Cu$_4$GeS$_4$ (space group No. 14) | r2SCAN | volume: 17.4 Å³ per atom
Na$_2$CuPt$_2$O$_6$ (space group No. 12) | r²SCAN shifted to the HSE06 gap | refractive index at 589 nm (perpendicular to the ab plane): 1.95 | refractive index at 589 nm (along a): 2.29 | refractive index at 589 nm (along b): 2.30
Ag2PSe3 (space group P212121) | r2SCAN | energy above hull: 0.0 meV/atom | cohesive energy: 2.96 eV/atom | density: 5.79 g/cm³
V$_2$Ru$_3$Ir (space group No. 10) | r2SCAN | interband ε2 (0.5 eV): 84 | interband ε2 (0.75 eV): 65 | interband ε2 (1 eV): 55 | interband ε2 (1.25 eV): 58 | interband ε2 (1.5 eV): 50 | interband ε2 (2 eV): 51
MgInBi$_2$ (space group No. 123) | r²SCAN+rVV10 | mean Bader basin volume (Mg): 7.8 Å³ | mean Bader basin volume (In): 27.3 Å³ | mean Bader basin volume (Bi): 38.1 Å³
Sr$_2$ScNi$_3$As$_4$ (space group No. 115) | r2SCAN | energy of formation: -0.87 eV per atom
CsRb(O$_2$)Cl (space group No. 8) | HSE06 | calculated band gap: 2.50 eV
LaMg$_2$PtSi (space group No. 107) | r2SCAN | states at the Fermi level: 0.36 per eV per atom